{"formula": "silanol-terminated alpha-cristobalite SiO2 (101) surface, 4.9 OH nm⁻², all single silanols", "case": "etch step (*NH)2(*O)SiF + HF(g) + NH3(g) → (*NH)(*O)SiF2···*NH2 + NH3(g) (HF adding across the Si-N back bond, with NH3 as the proton's relay; NH in place of two of the site's O neighbours), 1.63 nm² cell", "xc": "RPBE//r2SCAN+rVV10", "remark": "not checked against measurements; a proton is already shared or passed in the adsorbed state", "ΔE_co-ads of the two molecules prior to reaction (negative means binding) [eV]": -0.79}
{"formula": "β-Si3N4(10-10) passivated by 4.5 NH2 and 4.5 NH per nm²", "case": "etch step (*N)2SiF2 + HF(g) + NH3(g) → (*N)SiF3 + *NH + NH3(g) (HF breaking the Si-N back bond, with NH3 as the proton's relay; once the site has reacted with 1 HF), 1.32 nm² cell", "xc": "rev-vdW-DF2//r2SCAN+rVV10", "remark": "not checked against measurements; a proton is already shared or passed in the adsorbed state", "ΔE_co-ads of the two molecules prior to reaction (negative means binding) [eV]": -1.54}